Relaxed structures from a DFT study of dmap adsorbed on Al/Cu-terminated θ-CuAl2(101)

They can include metastable forms and reference structures, such as a clean host or a free molecule. Learned potentials proposed many of the starting structures, and made any amorphous part.

A slab (Al48C5Cu24H12NO), relaxed in rev-vdW-DF2 with the first 30 atoms held:
91
Lattice="12.0884 0 0 -3.0221 11.6434 0 0 0 22.5" pbc="T T F"
Al 3.979 2.763 6
Al 10.023 2.763 6
Al 0.957 6.644 6
Al 7.001 6.644 6
Al -2.065 10.525 6
Al 3.979 10.525 6
Cu 0 1.254 6.348
Cu 6.044 1.254 6.348
Cu 3.022 5.135 6.348
Cu 9.066 5.135 6.348
Cu 0 9.016 6.348
Cu 6.044 9.016 6.348
Al 0.957 3.626 6.696
Al 7.001 3.626 6.696
Al 3.979 7.507 6.696
Al 10.023 7.507 6.696
Al 0.957 11.388 6.696
Al 7.001 11.388 6.696
Al 2.065 1.235 7.896
Al 8.11 1.235 7.896
Al -0.957 5.116 7.896
Al 5.088 5.116 7.896
Al 2.065 8.997 7.896
Al 8.11 8.997 7.896
Cu 3.022 3.607 8.244
Cu 9.066 3.607 8.244
Cu 0 7.488 8.244
Cu 6.044 7.488 8.244
Cu 3.022 11.369 8.244
Cu 9.066 11.369 8.244
Al 5.104 2.089 8.641
Al 11.082 2.078 8.596
Al 2.055 5.975 8.574
Al 8.084 5.971 8.573
Al -0.984 9.838 8.583
Al 5.058 9.844 8.575
Al 0.961 3.56 9.747
Al 10.034 7.452 9.724
Al 0.954 11.321 9.741
Al 7.019 11.31 9.717
Al 7.026 3.622 9.788
Al 3.997 7.451 9.752
Cu 3.001 2.038 10.145
Cu 0.01 5.925 10.116
Cu 2.996 9.799 10.135
Cu 9.045 9.78 10.148
Cu 9.012 2.095 10.237
Cu 6.056 5.927 10.2
Al 3.868 4.434 10.45
Al 0.969 0.465 10.503
Al 6.999 0.483 10.52
Al 10.058 4.422 10.457
Al 7.024 8.206 10.533
Al 0.936 8.276 10.492
Al 5.031 1.95 11.642
Al 11.116 1.998 11.584
Al 5.043 9.725 11.617
Al 8.138 5.81 11.718
Al 1.966 5.927 11.688
Al -1.025 9.746 11.667
Cu 9.121 0.373 11.934
Cu 3.018 0.416 12.033
Cu 0.022 4.307 12.031
Cu 5.777 4.258 11.976
Cu 9.09 8.141 12.037
Cu 3.001 8.217 12.031
Al 1.658 2.507 12.335
Al 4.605 6.423 12.316
Al -1.237 6.482 12.275
Al 7.701 10.222 12.333
Al 1.647 10.299 12.317
Al 7.714 2.666 12.402
O 7.998 4.47 13.124
H 7.153 0.164 14.298
H 9.423 0.865 14.484
H 5.821 1.331 14.538
N 7.765 2.181 14.481
H 9.863 2.584 14.598
C 8.075 4.628 14.566
H 8.027 6.794 14.605
C 6.846 1.072 14.836
H 9.148 4.587 14.834
H 6.425 6.019 14.769
C 9.138 1.828 14.93
H 6.248 3.564 14.924
C 7.488 5.942 15.044
C 7.322 3.437 15.141
H 6.881 0.887 15.924
H 9.159 1.751 16.031
H 7.577 6.01 16.14
H 7.461 3.361 16.235

A slab (Al48C5Cu24H12NO), relaxed in rev-vdW-DF2 with the first 30 atoms held:
91
Lattice="12.0884 0 0 -3.0221 11.6434 0 0 0 22.5" pbc="T T F"
Al 3.979 2.763 6
Al 10.023 2.763 6
Al 0.957 6.644 6
Al 7.001 6.644 6
Al -2.065 10.525 6
Al 3.979 10.525 6
Cu 0 1.254 6.348
Cu 6.044 1.254 6.348
Cu 3.022 5.135 6.348
Cu 9.066 5.135 6.348
Cu 0 9.016 6.348
Cu 6.044 9.016 6.348
Al 0.957 3.626 6.696
Al 7.001 3.626 6.696
Al 3.979 7.507 6.696
Al 10.023 7.507 6.696
Al 0.957 11.388 6.696
Al 7.001 11.388 6.696
Al 2.065 1.235 7.896
Al 8.11 1.235 7.896
Al -0.957 5.116 7.896
Al 5.088 5.116 7.896
Al 2.065 8.997 7.896
Al 8.11 8.997 7.896
Cu 3.022 3.607 8.244
Cu 9.066 3.607 8.244
Cu 0 7.488 8.244
Cu 6.044 7.488 8.244
Cu 3.022 11.369 8.244
Cu 9.066 11.369 8.244
Al 5.071 2.082 8.61
Al 11.098 2.079 8.593
Al 2.053 5.968 8.582
Al 8.098 5.966 8.589
Al 5.054 9.832 8.576
Al -0.976 9.85 8.591
Al 0.953 3.567 9.746
Al 10.036 7.46 9.746
Al 7.021 11.309 9.681
Al 7.026 3.574 9.768
Al 3.992 7.442 9.757
Al 0.95 11.334 9.762
Cu -0.003 5.932 10.128
Cu 6.042 5.918 10.133
Cu 2.992 9.804 10.144
Cu 9.054 9.809 10.147
Cu 2.958 2.045 10.16
Cu 9.055 2.054 10.217
Al 6.979 0.511 10.533
Al 4.016 4.383 10.5
Al 10.044 4.382 10.483
Al 7.046 8.221 10.493
Al 0.962 8.252 10.501
Al 0.818 0.547 10.552
Al 5.046 2.034 11.585
Al 2.056 5.884 11.629
Al 5.034 9.647 11.613
Al -1.017 9.763 11.635
Al 8.067 5.851 11.688
Cu 9.059 0.25 11.865
Cu 3.004 0.438 12.033
Al 10.857 2.158 12.01
Cu 6.122 4.3 12.025
Cu 0.065 4.361 12.008
Cu 3.031 8.177 12.042
Cu 9.09 8.174 12.033
Al -1.336 6.424 12.306
Al 4.73 6.407 12.343
Al 1.616 10.261 12.327
Al 7.735 10.25 12.343
Al 1.559 2.482 12.357
Al 7.825 2.586 12.576
O 9.556 2.578 13.405
H 6.631 0.017 14.298
H 8.389 0.194 14.498
H 5.16 1.843 14.483
N 7.267 2.005 14.615
C 9.676 2.541 14.844
H 5.765 3.49 14.803
C 7.413 0.551 14.856
C 5.911 2.425 15.034
H -0.426 3.401 14.979
H 10.031 1.529 15.119
H 10.342 4.59 15.058
H 8.019 3.845 15.273
C 8.272 2.777 15.387
C 10.651 3.58 15.367
H 7.309 0.329 15.933
H 5.782 2.249 16.116
H 8.215 2.517 16.46
H 10.688 3.538 16.467

A slab (Al48C5Cu24H12NO), relaxed in rev-vdW-DF2 with the first 30 atoms held:
91
Lattice="12.0884 0 0 -3.0221 11.6434 0 0 0 22.5" pbc="T T F"
Al 3.979 2.763 6
Al 10.023 2.763 6
Al 0.957 6.644 6
Al 7.001 6.644 6
Al -2.065 10.525 6
Al 3.979 10.525 6
Cu 0 1.254 6.348
Cu 6.044 1.254 6.348
Cu 3.022 5.135 6.348
Cu 9.066 5.135 6.348
Cu 0 9.016 6.348
Cu 6.044 9.016 6.348
Al 0.957 3.626 6.696
Al 7.001 3.626 6.696
Al 3.979 7.507 6.696
Al 10.023 7.507 6.696
Al 0.957 11.388 6.696
Al 7.001 11.388 6.696
Al 2.065 1.235 7.896
Al 8.11 1.235 7.896
Al -0.957 5.116 7.896
Al 5.088 5.116 7.896
Al 2.065 8.997 7.896
Al 8.11 8.997 7.896
Cu 3.022 3.607 8.244
Cu 9.066 3.607 8.244
Cu 0 7.488 8.244
Cu 6.044 7.488 8.244
Cu 3.022 11.369 8.244
Cu 9.066 11.369 8.244
Al 5.082 2.084 8.594
Al 11.126 2.093 8.585
Al 2.025 5.962 8.589
Al 8.107 5.966 8.605
Al -0.97 9.841 8.589
Al 5.075 9.848 8.59
Al 3.988 7.442 9.744
Al 0.968 11.331 9.738
Al 7.012 11.335 9.749
Al 0.966 3.57 9.786
Al 7.02 3.569 9.762
Al 10.031 7.435 9.802
Cu 3.019 2.044 10.146
Cu 9.056 2.048 10.139
Cu 6.047 5.932 10.148
Cu 3.014 9.798 10.13
Cu 9.053 9.808 10.125
Cu -0.032 5.952 10.224
Al 0.997 0.491 10.467
Al 7.007 0.498 10.502
Al 4.046 4.347 10.5
Al 10.044 4.402 10.505
Al 0.962 8.254 10.537
Al 7.015 8.274 10.497
Al 2.098 5.881 11.546
Al 11.107 1.942 11.588
Al -1.005 9.793 11.611
Al 5.055 1.996 11.657
Al 8.141 5.932 11.662
Al 5.051 9.771 11.653
Cu 3.068 0.408 12.027
Cu 9.084 0.435 12.03
Cu 0.084 4.209 12.038
Cu 6.11 4.327 12.044
Cu 3.076 8.201 12.028
Cu 9.06 8.237 12.027
Al 7.714 2.51 12.342
Al 4.734 6.428 12.34
Al 1.752 10.345 12.296
Al 7.713 10.311 12.34
Al 1.682 2.429 12.376
Al -0.986 7.073 12.633
O -0.811 5.434 13.393
H 1.425 8.417 14.561
H -0.524 9.786 14.612
H 10.459 3.202 14.682
H 9.163 4.428 14.745
H 1.321 6.649 14.67
N -0.549 7.672 14.706
C -0.917 5.238 14.805
H -2.136 9.06 14.857
C 0.891 7.587 15.044
C 10.156 4.158 15.135
C -1.074 8.987 15.128
H 0.076 4.927 15.183
H 9.71 6.777 15.203
C -1.307 6.593 15.391
H 1.03 7.647 16.139
H 10.083 4.013 16.224
H -0.955 9.112 16.219
H -1.129 6.631 16.482

A slab (Al48C5Cu24H12NO), relaxed in rev-vdW-DF2 with the first 30 atoms held:
91
Lattice="12.0884 0 0 -3.0221 11.6434 0 0 0 22.5" pbc="T T F"
Al 3.979 2.763 6
Al 10.023 2.763 6
Al 0.957 6.644 6
Al 7.001 6.644 6
Al -2.065 10.525 6
Al 3.979 10.525 6
Cu 0 1.254 6.348
Cu 6.044 1.254 6.348
Cu 3.022 5.135 6.348
Cu 9.066 5.135 6.348
Cu 0 9.016 6.348
Cu 6.044 9.016 6.348
Al 0.957 3.626 6.696
Al 7.001 3.626 6.696
Al 3.979 7.507 6.696
Al 10.023 7.507 6.696
Al 0.957 11.388 6.696
Al 7.001 11.388 6.696
Al 2.065 1.235 7.896
Al 8.11 1.235 7.896
Al -0.957 5.116 7.896
Al 5.088 5.116 7.896
Al 2.065 8.997 7.896
Al 8.11 8.997 7.896
Cu 3.022 3.607 8.244
Cu 9.066 3.607 8.244
Cu 0 7.488 8.244
Cu 6.044 7.488 8.244
Cu 3.022 11.369 8.244
Cu 9.066 11.369 8.244
Al 5.085 2.097 8.579
Al 11.108 2.09 8.575
Al 2.034 5.957 8.588
Al 8.085 5.964 8.579
Al -1.006 9.835 8.604
Al 5.102 9.853 8.643
Al 0.96 3.57 9.721
Al 3.973 7.441 9.742
Al 10.039 7.432 9.73
Al 0.956 11.323 9.746
Al 7.024 3.573 9.764
Al 7.033 11.383 9.792
Cu 3.036 2.047 10.109
Cu 6.017 5.921 10.136
Cu 2.985 9.796 10.143
Cu 9.084 2.052 10.194
Cu -0.025 5.897 10.156
Cu 9.012 9.851 10.228
Al 1.003 0.542 10.449
Al 6.861 0.569 10.444
Al 10.048 4.327 10.527
Al 3.963 4.4 10.492
Al 0.943 8.232 10.514
Al 7.005 8.247 10.52
Al 8.072 5.855 11.607
Al 5.01 9.704 11.624
Al -0.994 9.769 11.631
Al 4.985 2.062 11.71
Al 1.99 5.853 11.674
Al 11.15 1.874 11.777
Cu 8.783 0.381 11.931
Cu 3.041 0.438 12.032
Cu 0 4.24 12.045
Cu 6.035 4.34 12.035
Cu 3.001 8.172 12.033
Cu 9.123 8.167 11.961
Al 1.816 2.647 12.253
Al 7.659 2.553 12.34
Al -1.368 6.35 12.335
Al 4.675 6.429 12.322
Al 1.648 10.272 12.335
Al 7.64 10.393 12.424
O 11.164 0.468 13.139
H 0.74 0.788 14.319
H 6.86 7.958 14.445
C 11.759 0.529 14.458
H 8.635 8.151 14.489
N 7.53 9.965 14.506
H -2.494 10.198 14.696
H 6.01 11.453 14.685
H 11.27 2.594 14.829
H 5.441 9.774 14.766
C 7.684 8.539 14.883
C 8.694 10.742 15.025
C 6.246 10.455 15.073
C 11.115 1.614 15.307
H 10.036 1.467 15.443
H 7.665 8.433 15.982
H 8.679 10.751 16.129
H 6.309 10.478 16.175
H 11.596 1.644 16.297
